Hg3ZnS4 (space group Cm), (010) surface, 4.0 Å film | PBEsol | theoretical band gap: 1.48 eV